MoCl5 on CH3-precovered Mo(110) (7.1 CH3/nm²) (slab cell with a surface area of 1.12 nm²) was studied in optB88-vdW//rev-vdW-DF2 (remark: the same calculation in rev-vdW-DF2 missed its lab check on clean surfaces; the layer rearranges into a higher form than its reference, and a lower one may exist; an adsorbed state may be short-lived; it may split as it lands), where its change in adsorption energy from the clean surface (positive if weaker) equals 4.19 eV.
Within r²SCAN+rVV10//rev-vdW-DF2, CuCl/θ-CuAl2(001) (Al termination, CH3CH(CH2)CH3 precoverage 3.4 nm⁻²) (slab cell with a surface area of 1.46 nm²) (remark: the same calculation in rev-vdW-DF2 missed its lab check on clean surfaces; the surface itself rearranges; an adsorbed state may be short-lived) is found to have a change in adsorption energy from the clean surface (positive if weaker) of 0.00 eV.
atomic O adsorbed on Ru(0001) precovered with 7.5 O per nm² (1.59 nm² cell) was studied in RPBE//rev-vdW-DF2 (remark: the same calculation in rev-vdW-DF2 missed its lab check on clean surfaces; the clean surface's cell may differ in width), where its change in adsorption energy from the clean surface (positive if weaker) equals 0.67 eV.
Within rev-vdW-DF2, atomic H adsorbed on Ir(111) precovered with 3.1 acac per nm² (1.61 nm² cell, acac: acetylacetonate) (remark: this method missed its lab check on clean surfaces; the layer rearranges into a lower form than its reference; the search may have missed a lower arrangement of the layer; the clean surface's cell may differ in width) is found to have a change in adsorption energy from the clean surface (positive if weaker) of 0.16 eV.
Within rev-vdW-DF2, Al(CH3)2* on Al–Ni-terminated NiAl(110) with 3.7 preadsorbed Cp groups per nm² (slab cell with a surface area of 1.64 nm²) (remark: this method missed its lab check on clean surfaces; an adsorbed state may be short-lived; the clean surface's cell may differ in width) is found to have a change in adsorption energy from the clean surface (positive if weaker) of 0.70 eV.
Within rev-vdW-DF2, Si3H8 adsorbed on Si-terminated C54-TiSi2(111) precovered with 8.8 Si per nm² (1.36 nm² cell) (remark: this method missed its lab check on clean surfaces; an adsorbed state may be short-lived; it may split as it lands; it binds differently on the clean surface) is found to have a change in adsorption energy from the clean surface (positive if weaker) of 0.29 eV.
Within rev-vdW-DF2, HCOOH on Cl/Rh(111) at an Cl precoverage of 6.0 atoms/nm² (slab cell with a surface area of 1.01 nm²) (remark: this method missed its lab check on clean surfaces; an adsorbed state may be short-lived) is found to have a change in adsorption energy from the clean surface (positive if weaker) of 0.04 eV.